Simulation summary

r2SCAN + spin-orbit coupling run on Zn2TeSe (space group R3m), electrons finished: S (900 K, doping 1e+18 cm⁻³) = -382 μV K⁻¹, S (900 K, doping 1e+19 cm⁻³) = -202 μV K⁻¹, S (900 K, doping 1e+20 cm⁻³) = -75 μV K⁻¹
r2SCAN + spin-orbit coupling run on PrSF (space group P4/nmm), electrons finished: S (900 K, doping 1e+18 cm⁻³) = -533 μV K⁻¹, S (900 K, doping 1e+19 cm⁻³) = -336 μV K⁻¹, S (900 K, doping 1e+20 cm⁻³) = -154 μV K⁻¹